r2SCAN run on cubic SiC in F-43m, Cr_Si substitutional defect at a 90° Shockley partial with Si core, Burgers vector 1/6⟨112⟩, line along ⟨110⟩, glide plane (111), core structure: glide set, with the double-period reconstruction, one defect per 12.3 Å of line (remark: this method missed its lab check in Si) finished: dislocation binding energy with the Fermi level at the middle of the band gap, positive if attractive, defect charge 0 in the bulk and +1 at the dislocation core = 0.92 eV, defect–dislocation interaction energy at defect charge q = +1, with attraction counted as positive = 1.71 eV, defect–dislocation interaction energy at defect charge q = 0, with attraction counted as positive = 0.58 eV
HSE06 on r²SCAN geometries run on cubic GaAs in F-43m, substitutional Sn on the Ga site at the As-core 30° Shockley partial, Burgers vector 1/6⟨112⟩, line along ⟨110⟩, glide plane (111), core structure: glide set, with its core atoms paired along the line, one defect per 16.0 Å of line (remark: the same calculation in r2SCAN missed its lab check in Si; the core shifts or is rebuilt, so it depends on the defects' spacing; includes the potential of a charged line, which depends on the cell) finished: dislocation binding energy with the Fermi level at the middle of the band gap, positive if attractive, defect charge +1 in the bulk and -1 at the dislocation core = 0.01 eV, defect–dislocation interaction energy at defect charge q = +1, with attraction counted as positive = -0.02 eV
dielectric-dependent r²SCAN hybrid on r²SCAN geometries run on cubic Ge in Fd-3m, Pb substituting for Ge at the 30° Shockley partial, Burgers vector 1/6⟨112⟩, line along ⟨110⟩, glide plane (111), core structure: glide set, with its core atoms paired along the line, one defect per 16.1 Å of line (remark: the same calculation in r2SCAN missed its lab check in Si; an electronic state is unsure) finished: defect–dislocation interaction energy at defect charge q = 0, with attraction counted as positive = 0.35 eV
HSE06 on r²SCAN geometries run on cubic Si in Fd-3m, Zr substituting for Si at the 90° Shockley partial, Burgers vector 1/6⟨112⟩, line along ⟨110⟩, glide plane (111), core structure: glide set, with the double-period reconstruction, one defect per 15.4 Å of line (remark: the same calculation in r2SCAN missed its lab check) finished: binding energy to the dislocation (positive = attractive) at a Fermi level 0.09 eV above the VBM = 1.52 eV, binding energy to the dislocation (positive = attractive) at a Fermi level 0.97 eV above the VBM = 1.52 eV
HSE06 on r²SCAN geometries run on cubic InP in F-43m, substitutional Te on the P site at the In-core 90° Shockley partial, Burgers vector 1/6⟨112⟩, line along ⟨110⟩, glide plane (111), core structure: glide set, with the double-period reconstruction, one defect per 16.7 Å of line (remark: the same calculation in r2SCAN missed its lab check in Si; includes the potential of a charged line, which depends on the cell) finished: defect–dislocation interaction energy at defect charge q = +1, with attraction counted as positive = 0.56 eV